Calculated properties

## dimer-reconstructed Si(100)-(2×1) surface with each dimer atom capped by one H, etch step H2O2(g) → H2O (near the surface, with no covalent bond to it) + O (on the site's own Si and its neighbour Si), with the surface's Si-Si parted (the first reaction of H2O2 near the Si-Si back bond of (*O)(*Si)(*SiH)SiH; O inserted in one of its back bonds), 1.18 nm² surface cell
r2SCAN+rVV10 results
O-O distance at the transition state (a bond that the reaction breaks): 1.71 Å
lower bound on the transition state's imaginary frequency: 344 cm-1